Crystal	Symmetry	measured	Theory	Remark	Energy of formation [eV/atom]
Li2PbF6	P-31m, no. 162	-	SevenNet-l3i5 (machine-learned potential)	-	-2.47
SrHg2Mg2	I4/mmm	-	MACE-MPA-0 (machine-learned potential)	-	-0.36
Cu2GaBS4	I-4	-	HSE06	-	-0.58
CaYAgTe3	Cmcm, no. 63	-	PET-OMAD-S+D3(BJ) (machine-learned potential)	-	-1.17
HfTiNbZn	P4mm	-	r2SCAN	-	-0.08
AgGaSe2	R-3m, no. 166	AgGaSe2 (I-42d): formation enthalpy -239.4 kJ/mol (298 K, EMF)	r2SCAN	-	-0.36
Mn5W	C2/m, no. 12	-	r2SCAN	doubtful: it includes the strain energy of another functional's geometry	0.36
ZnZrF6	R-3, no. 148	-	r2SCAN	-	-3.49